formula	space group	theory	volume [Å^3/atom]
Ag3TaS3Se	R3m	PET-OMat-S (machine-learned potential)	29
triclinic Ga₃Bi₃Te₄Se₂	P-1	r²SCAN	30